Computed values

Within r2SCAN meta-GGA, Ba2Cu3F14Zn in C2/c, No. 15 is found to have a quadrupole coupling size (Zn) of 12.4 MHz and a highest NQR line (Zn) of 3.48 MHz. Br5NbRb2S in I4mm, No. 107 was studied in r2SCAN+rVV10, where its quadrupole coupling size (Nb) equals 79.2 MHz, its highest NQR line (Nb) equals 13.2 MHz, its field gradient Vzz (S) equals -7.49 ×10²¹ V/m², its field gradient's asymmetry (S) equals 0.00, its quadrupole coupling size (S) equals 12.6 MHz and its highest NQR line (S) equals 6.28 MHz.